{"formula": "CrMnRh4Ga2", "sg": "P4/mmm", "xc": "DFT (r2SCAN)", "C11 [GPa]": 341, "C12 [GPa]": 99.4, "C13 [GPa]": 168, "C33 [GPa]": 278, "C44 [GPa]": 123, "C66 [GPa]": 61.1}
{"formula": "La2PtCuGe2", "sg": "P-6m2", "xc": "DFT (r2SCAN)", "C11 [GPa]": 165, "C12 [GPa]": 88.4, "C13 [GPa]": 54.4, "C33 [GPa]": 123, "C44 [GPa]": 39.3}
{"formula": "K2ReF8", "sg": "Pnma", "xc": "DFT (r2SCAN)", "C44 [GPa]": 16.0, "C55 [GPa]": 15.9, "C66 [GPa]": 13.2}
{"formula": "MgSn3Te4", "sg": "P4/mmm", "xc": "r²SCAN+rVV10", "C11 [GPa]": 85.4, "C12 [GPa]": 46.0, "C13 [GPa]": 8.3, "C33 [GPa]": 130, "C44 [GPa]": 17.5, "C66 [GPa]": 58.8}